A germanium substitutional on aluminum neighboring an oxygen substitutional on nitrogen (Ge_Al–O_N) in wurtzite AlN (charge +1, spin 1/2, about Cs symmetry, nucleus: N with 1 Ge at 1.90 Å and 3 Al at 1.90 to 1.93 Å, 1.9 Å from the atom with the most spin) was studied in PBEsol on HSE06 geometries (remark: this charge is never the stable one), where its isotropic ¹⁴N hyperfine coupling a equals 28.7 MHz, its axial ¹⁴N hyperfine coupling b (A∥ = a + 2b) equals 5.20 MHz, its quadrupole coupling eQVzz/h of ¹⁴N equals 1.74 MHz and its net spin on the atom (in its Voronoi cell) equals 0.107 electrons.